Computed values

AuZr₂O₂ (I4/mmm, tetragonal) by r2SCAN meta-GGA → DOS at the Fermi level (SOC included) 0.45 per eV per atom
ErICl2 (C2/m) by HSE06 hybrid DFT (remark: 4f levels left out) → calculated minimum direct energy gap 4.71 eV, calculated band gap with SOC 4.30 eV, calculated minimum vertical band gap in the presence of SOC 4.51 eV
IrPtZn₄Ge₂ (P6̄m2, hexagonal) by r2SCAN meta-GGA → shortest Ir–Ge bond length 2.43 angstrom, shortest Pt–Ge bond length 2.43 angstrom, shortest Ir–Zn bond length 2.60 angstrom, shortest Pt–Zn bond length 2.66 angstrom
SrRuZn₃ (Pm3̄m, cubic) by r2SCAN meta-GGA → density of states at the Fermi energy 0.35 per eV per atom